First-principles data

compound & theory & remark & adatom–surface atom exchange barrier, E$_{ex}$ [eV] \\
\hline
a single Ru adatom on Ta(110) with Sb in a quarter of its top layer & DFT-PBEsol & not checked against measurements; the adatom is metastable, as it's lower once it enters or rearranges the surface; probably depends on the cell's size; the added element's arrangement is assumed & 0.662 \\